Calculated properties

bare Ru(0001), RuO4 adsorbed on a full inhibitor layer of 1,3-dimethylimidazol-2-ylidene (bound by IMe → C5H7N2* + ½ H2; 3.8 per nm²), less one molecule per cell,, 1.57 nm² cell
functional: r²SCAN+rVV10
minimum interatomic distance between O of the adsorbed molecule and Ru of the substrate surface: 1.91 Å
precursor Ru height above the top non-hydrogen atom of the undisturbed layer: -1.7 Å
sum of the Bader net atomic charges over the adsorbed molecule: -2.06 e